rhombohedral Ta<sub>2</sub>VN<sub>3</sub> [R32] by RPA@r2SCAN => energy of mixing from TaN and VN in the P-6m2 structure 9.219 meV/atom